Silver on the platinum site (Ag_Pt) in PtPdCuSn (I-4m2) (1 in every 8 substituted) was studied in r²SCAN, where its unit-cell parameter a equals 4.081 angstrom, its cell length c equals 7.459 angstrom, its average distance from the impurity site to the 12 nearest atoms equals 2.822 angstrom and its atomic volume change ΔΩ/Ω0 equals 0.698 %.